Simulation summary

According to r²SCAN+SOC, Ge5Sb3 [Pm-3m] (remark: doubtful: the cell and its end members may not have kept one structure) has an energy of mixing from Sb and Ge in the R-3m structure of 42.99 meV/atom.
According to OFR2, a substitutional phosphorus impurity at the oxygen site (5-fold site) in orthorhombic LaScO3 (8.33% P) has a net spin moment of the cell of 0.999 μB and a largest spin moment on one atom of 0.315 μB.
According to HSE06, neutral hydrogen at an interstitial site in In5Al2N2P5 [Imm2, #44] (28-atom cell) has a calculated widest gap near the Fermi level of 0.576 eV and a calculated gap between filled and empty levels of 0.000 eV.
At the PET-OMat-S (machine-learned potential) level, CoPt2O6 [P-31m] shows a lowest optical phonon at the zone centre (negative if imaginary) of 160.9 cm⁻¹.
According to LDA+SOC, a neutral magnesium-on-aluminum antisite defect (site 1 of 4) in Mg3LaAl8 [P3, #143] (36-atom cell, from the pure elements) (remark: doubtful: it includes the strain energy of another functional's geometry) has a formation energy of 0.15 eV.
At the WC level, IrSn2 [Fm-3m, #225] shows a density of states within about 0.2 eV of the Fermi level of 0.451 states/eV per atom and a mean Fermi velocity of 7.433 10⁵ m/s.
According to r²SCAN+SOC, BaAuGe [P-6m2] has a density of states within about 0.2 eV of the Fermi level of 0.794 states/eV per atom and a mean Fermi velocity of 3.694 10⁵ m/s.
According to r2SCAN, BaAl2Ge2(100) surface [I4/mmm, #139] (8.5 Å film) has a work function of 3.77 eV.